Computed values

Crystal  Space group  Case  Theory  WF [eV]
PtPdSi  P-62m, no. 189  (20-21) slab  DFT-r2SCAN  5.00